| compound | symmetry | system | theory | remark | result |
|---|---|---|---|---|---|
| low-cristobalite SiO2(101) (single-silanol coverage: 4.9 nm⁻²) | - | band of the bend of CH bonded to two C and Hf (mixed with the C-C stretch of CH bonded to two C and Hf; the 2nd highest in wavenumber of 5 such; 2 modes per cell) at the reacting site before the step O-Hf(C5H5)(OH)2* + H2O → O-Hf(OH)3* + CpH (earlier: HfCp(NMe2)3 binds at O-H and loses NMe2 as HNMe2, then H2O replaces the grafted group's NMe2 with OH, releasing HNMe2 (twice)), lateral cell size 1.6 nm² | r2SCAN+rVV10 | - | assigned motion's contribution to the vibrational band 76 % |
| elementary step Si3H8* → SiH3SiH2SiH2* + H* on CoSi2(111) (Si termination) with acac pre-adsorbed at 3.4 per nm² | - | 1.49 nm² cell, acac: acetylacetonate | RPBE//rev-vdW-DF2 | the layer has a lower arrangement that the search missed | transition-state level on the energy profile, with the gas-phase reactant as zero 2.74 eV |
| the reaction N2O* → NO* + N* on Mo(110) precovered with 8.9 Cl per nm² | - | 1.12 nm² cell | r2SCAN+rVV10//rev-vdW-DF2 | the same calculation in rev-vdW-DF2 missed its lab check on clean surfaces' barriers; the layer rearranges into a higher form than its reference, and a lower one may exist | reverse barrier referenced to the products adsorbed separately 2.23 eV; transition-state level on the energy profile, with the gas-phase reactant as zero -0.68 eV |
| monoclinic HfO2(-111), initially bare, with 0.8 HBr per nm² added | - | recoil ejection of H from the surface, outward normal impulse on the hydrogen atom, bound to 1 surface oxygen atom and recessed 0.39 Å from the highest atom, 1.31 nm² simulation cell at 0 K | r2SCAN molecular dynamics | not checked against measurements | threshold recoil energy Eth 5.56 eV; threshold recoil energy divided by the unrelaxed removal energy 1.07 |
| reaction Ru(CH2CHCHCH2)(PhEt)* → Ru(CH2CHCHCH)(PhEt)* + H* on Ru(0001) | - | PhEt: ethylbenzene | harmonic transition-state theory on optB88-vdW//rev-vdW-DF2 | the same calculation in rev-vdW-DF2 missed its lab check on barriers | log10 of the backward rate constant in site⁻¹ s⁻¹ at 300 °C and unit coverages 2.4 |
| GaN in the flat-layer P6_3/mmc-type hexagonal structure (planarity imposed), with Mg on 8.33% and Si on 8.33% of cation sites | - | wz (0001) in-plane lattice, ε∥ = 0%, 1 SQS, Ga40Mg4Si4N48 | r2SCAN+rVV10 | - | ECN of N 3.2; mean N bond length 1.845 Å |
| AlSb (F-43m) with Zn on 3.12% of the Al sites (5.4×10²⁰ cm⁻³) | - | periodic array of neutral dopants, at the undoped r2SCAN+rVV10 lattice, no spin-orbit coupling | LAK on r2SCAN geometries | not checked against measurements | ΔEV on doping (host-core aligned) 0.096 eV; valence-band-edge spectral weight after doping 96 %; Zn-projected weight of the valence-band edge 1.8 %; CBM energy of the doped crystal relative to the pristine CBM, after alignment at the host cores 0.051 eV; band-unfolding weight of the CBM state 99 %; Zn share of the CB edge 0.8 % |
| Ir(hfac)(CO)2 adsorbed on Ir(111) precovered with 15.5 Zn per nm² | - | 1.61 nm² cell, hfac: hexafluoroacetylacetonate | r2SCAN+rVV10//rev-vdW-DF2 | the same calculation in rev-vdW-DF2 missed its lab check on clean surfaces; it binds differently on the clean surface | shift in adsorption energy vs. the clean surface (positive if weaker) 1.91 eV |
| lead zirconate titanate 50/50 (Pb2ZrTiO6) | R3m, No. 160 | interstitial chromium atom | r2SCAN with HSE06 band edges | a lower state may be missing; less sure for a partly filled d or f shell; the host's gap is unsure | (+2/+1) charge transition level above the VBM 3.21 eV; (+2/+1) charge transition level below the CBM 0.67 eV |
| zincite (zinc(II) oxide) | - | sulfur-for-oxygen substitution adjacent to a copper-for-zinc substitution, charge +2, spin 1/2, about C1 symmetry, nucleus: S with 1 O at 1.65 Å, 1 Cu at 2.18 Å and 2 Zn at 2.38 to 2.41 Å, part of the defect, 2.18 Å from the atom with the most spin | DFT-HSE06 | the isotropic part lacks core polarization | ³³S HFC tensor principal component (smallest in magnitude) 19.3 MHz; ³³S principal hyperfine coupling constant of intermediate magnitude 21.4 MHz; ³³S HFC tensor principal component (largest in magnitude) 87.6 MHz |
| β-Si3N4(0001) with 6.0 NH2 and 6.0 NH per nm² | - | band of the antisymmetric N-H stretch of NH2 bonded to Hf (3 modes per cell) at the reacting site after the step N-HfCl(NH2)2* + NH3 → N-Hf(NH2)3* + HCl (earlier: HfCl4 binds at N-H and loses Cl as HCl, then NH3 replaces the grafted group's Cl with NH2, releasing HCl (twice)), 1.5 nm² cell | DFT-PBEsol | not checked against measurements; the product may have lower forms; rough, from few k-points | IR intensity per cell summed over both in-plane directions 2.3 km/mol |
| ordered Hf0.5Zr0.5O2 | Pc, No. 7 | germanium-for-hafnium substitution, net spin moment: 1 μB for charge +1, 0 μB for charge 0 | HISS | such values missed their lab check | vertical optical emission energy, conduction band to defect, charge +1 before capture 3.71 eV |